Task: estimate the HSE06 result for monoclinic Sr2P2O7 in C2/m.
Answer: unit cell dimension a 7.165 Å, lattice parameter b 9.626 Å, length of lattice vector c 4.792 Å, calculated density 3.561 g/cm3, mean NN distance 1.701 Å and lattice angle β of the conventional cell 99.78 degrees
Experimentally, Sr2P2O7 (α, Pna21) has a density of 3.65 g/cm³ (X-ray).

Q: What does r²SCAN give for the point defect Zn_Hg (9-fold site) in triclinic HgCs in P-1 (1 in 16)?
A: The unit cell dimension a is 7.278 Å, the lattice parameter b is 7.600 Å, the length of lattice vector c is 7.675 Å, the avg. dopant–NN distance (2 neighbors) is 2.751 Å and the relative change in volume per atom is -0.398 %.

Task: estimate the r²SCAN result for rhombohedral Zn4CdMgS6 in R3.
Answer: unit cell dimension a 6.747 Å and length of lattice vector c 19.16 Å

Q: What does r2SCAN+D3(BJ) give for the point defect Br_Se in hexagonal SbSeCl in P63mc (1 in 18)?
A: The unit cell dimension a is 4.034 Å, the length of lattice vector c is 12.15 Å, the avg. dopant–NN distance (3 neighbors) is 3.030 Å and the relative change in volume per atom is 1.717 %.

Q: What does r2SCAN+D3(BJ) give for W substituting for Mo (next to 5 S and 1 Se) in Mo2V2S7Se in P1 (1 in 4)?
A: The unit cell dimension a is 3.183 Å, the lattice parameter b is 5.530 Å, the length of lattice vector c is 12.53 Å, the avg. dopant–NN distance (6 neighbors) is 2.407 Å and the relative change in volume per atom is 0.155 %.

Q: What does HSE06 give for KICl2 in R-3m?
A: The unit cell dimension a is 5.045 Å and the length of lattice vector c is 23.36 Å.

Task: estimate the r²SCAN result for tetragonal CrHfN in P4/nmm (remark: doubtful: the cells may be in different spin or electronic states, so their differences needn't come from the stated change).
Answer: unit cell dimension a 3.102 Å and length of lattice vector c 7.370 Å

Q: What does r²SCAN give for tetragonal Al3Pt4ScLa2 in P-4m2?
A: The unit cell dimension a is 4.342 Å and the length of lattice vector c is 10.73 Å.